First-principles data

r2SCAN meta-GGA gives the (10-11) surface of La2Pd6In in P-3m1 (3.9 Å film) a work function of 3.0 eV. HSE06 hybrid DFT gives the (100) surface of PdZrAs2 in P4/nmm (7.7 Å film) a work function of 4.7 eV. r²SCAN+rVV10 gives the (10-10) surface of Sc6AgTe2 in P-62m (13.5 Å thin film) a work function of 3.6 eV. WC gives a (100)-cut slab of BaMgAu2Zn (~9 Å thick, outermost Au replaced by Pd) a work function of 2.7 eV. rVV10 predicts that an isolated sheet of NbWS2Te2 in Cm (number of layers: 2) (remark: doubtful) has a work function of 5.1 eV. HSE06 hybrid DFT predicts that the (110) surface of TaCo2Ga in Fm-3m (6.2 Å film) (remark: doubtful) has a work function of 4.6 eV. HSE06 hybrid DFT gives the (110) surface of CoPt2Pd2 in I4/mmm (3.8 Å thin film) a work function of 5.2 eV. DFT (PBEsol) gives the (11-20) surface of BeHfSi in P6_3/mmc (9.2 Å thin film) a work function of 4.7 eV. DFT (PBEsol) predicts that the (010) surface of CrAl in Pnma (4.1 Å thin film) (remark: doubtful) has a work function of 4.6 eV. r2SCAN meta-GGA predicts that a (001) film of La5P4As (about 11 Å thick ({110} on the underlying cubic axes), with Nd for the outermost La) has a work function of 3.5 eV. HSE06 hybrid DFT gives the (11-20) surface of InSn in P-6m2 (14.6 Å thin film) (remark: doubtful: the cells may differ in a second way, such as a distortion that only some of them made, so their differences needn't come from the stated change) a work function of 4.1 eV. DFT (PBEsol) predicts that the (010) surface of HfPtSi in P2_1/m (5.8 Å thin film) has a work function of 4.5 eV.